Formula, Symmetry, Case, Method, Mn²⁺ emission energy (r2SCAN+U) [eV]
ZnSiO₃ ilmenite, -, -, "r2SCAN+U, scaled to measurement", 1.88
SrCaBe4N4, P-3m1, -, "r2SCAN+U, scaled to measurement", 1.62
wolframite-type MgWO4, P2/c, -, "r2SCAN+U, scaled to measurement", 1.77
KCd(OCN)3, Pnma, -, "r2SCAN+U, scaled to measurement", 1.73
Ca₆SnO₈, "Fm3̄m, No. 225", -, "r2SCAN+U, scaled to measurement", 2.05
AgZn3InS5, P1, -, "r2SCAN+U, scaled to measurement", 2.07
CaZr(BO₃)₂, "R3̄, No. 148", -, "r2SCAN+U, scaled to measurement", 2.24
K3Mg2F7, I4/mmm, -, "r2SCAN+U, scaled to measurement", 2.01
MgAl₂S₄, "P3̄m1, No. 164", -, "r2SCAN+U, scaled to measurement", 1.59
Ca₄Ti₃SnSi₄O₂₀, "P1̄, No. 2", -, "r2SCAN+U, scaled to measurement", 1.92
olivine-type Mg₂SiS₄, -, -, "r2SCAN+U, scaled to measurement", 1.80
CaAl₂Se₄, "Cccm, No. 66", "ion: Mn2+, site: Ca", "r2SCAN+U, scaled to measurement", 2.109
MgCdSeS, "Pca2₁, No. 29", -, "r2SCAN+U, scaled to measurement", 2.31
1:2 ordered perovskite Ba₃MgTa₂O₉, -, -, "r2SCAN+U, scaled to measurement", 1.75
Zn₂ScSbO₆, "R3, No. 146", -, "r2SCAN+U, scaled to measurement", 1.78
TlCa₂Cl₅, "P2₁/c, No. 14", -, "r2SCAN+U, scaled to measurement", 2.06
weberite-type Na₂ZnGaF₇, -, -, "r2SCAN+U, scaled to measurement", 2.09
Ca₂Ge₃O₈, "R3̄m, No. 166", -, "r2SCAN+U, scaled to measurement", 1.95
Tl₂Zn₃F₈, "R3̄m, No. 166", -, "r2SCAN+U, scaled to measurement", 1.96
CdI2-type MgI₂, "P3̄m1, No. 164", -, "r2SCAN+U, scaled to measurement", 1.84
MgMoTeO₆, "P2₁2₁2, No. 18", -, "r2SCAN+U, scaled to measurement", 1.87
K3Ca2SbO6, C2/m, -, "r2SCAN+U, scaled to measurement", 1.83
Li3Ca2SbO6, Fddd, -, "r2SCAN+U, scaled to measurement", 1.68
Ca₅Zr₃F₂₂, "P2₁2₁2, No. 18", -, "r2SCAN+U, scaled to measurement", 2.54
Zn(BF₄)F, "C2/c, No. 15", -, "r2SCAN+U, scaled to measurement", 2.13
post-perovskite CaPtO₃, -, -, "r2SCAN+U, scaled to measurement", 2.06
MgZn₂S₃, "Cmc2₁, No. 36", -, "r2SCAN+U, scaled to measurement", 2.33
CaAs₂O₆, "P3̄1m, No. 162", -, "r2SCAN+U, scaled to measurement", 2.43
CaY₂S₄, "Pnma, No. 62", -, "r2SCAN+U, scaled to measurement", 2.15
Zn₂SiO₄, "Pbca, No. 61", -, "r2SCAN+U, scaled to measurement", 2.34
Ca₆HfO₈, "Fm3̄m, No. 225", -, "r2SCAN+U, scaled to measurement", 2.05
double perovskite Ca₂ZnTeO₆, -, -, "r2SCAN+U, scaled to measurement", 1.90